Simulation summary

Crystal, Space group, Case, Theory, Formation enthalpy [eV atom⁻¹], measured
triclinic Ag3NOF10, "P1, no. 1", -, r2SCAN+rVV10, -1.04, -
anti-ThCr2Si2-type La2BiO2, -, -, r2SCAN+rVV10, -2.97, -
Cs2Rb2K2O, I41/acd, -, r2SCAN, -0.47, -
orthorhombic SmMnGa, "Pnma, no. 62", -, r2SCAN, -0.49, -
monoclinic Zn2Sn2AsP3, "C2, no. 5", -, HSE06, -0.26, -
Zn3ZrTi2N6, Pna21, -, r2SCANh, -1.09, -
rhombohedral Y4Ni3ZrO14, "R-3m, no. 166", -, r2SCAN+U, -2.62, -
rhombohedral CdGa4ON4, "R3m, no. 160", non-spin-polarized, r2SCAN, -0.73, -
monoclinic Ca16Si14BAsN32, "P2, no. 3", -, r2SCAN, -1.34, -
cubic ordered Cd0.25Zn0.75Te, "P-43m, no. 215", -, HSEsol, -0.56, -
NiAs-type MgTe, "P63/mmc, no. 194", -, r2SCAN, -1.00, "MgTe (wurtzite, P63mc): formation enthalpy = -209.3 kJ/mol (298 K)"
trigonal WMo2O6, "P-31m, no. 162", -, HSE06, -1.91, -
cubic ordered Mg0.25Cd0.75Te, "P-43m, no. 215", -, r2SCAN+rVV10, -0.65, -
cubic NaLi2P, "Fm-3m, no. 225", -, r2SCAN+rVV10, -0.66, -
monoclinic LaBeSbO5, "C2/c, no. 15", -, r2SCAN, -2.63, -
PbP2N4, Ama2, -, r2SCAN, -0.41, -
monoclinic Co3Mn10N13, "C2/m, no. 12", -, r2SCAN, -0.40, -
tetragonal CaLaNd2Te4, "P4/mmm, no. 123", -, r2SCAN, -1.75, -
hexagonal Li6B7C5, "P-62m, no. 189", -, PBEsol, -0.29, -
TiSe3O8, Ia-3, -, r2SCAN+rVV10, -1.38, -
cubic NiRhIn2, "Fm-3m, no. 225", -, PBEsol, -0.25, -
tetragonal CsCu2VO4, "I-42d, no. 122", -, r2SCAN+U, -1.63, -
cubic HfV2O7, "Pa-3, no. 205", -, r2SCAN+U, -2.82, -
orthorhombic ZnSnO2, "Pnnm, no. 58", -, r2SCAN+rVV10, -1.48, -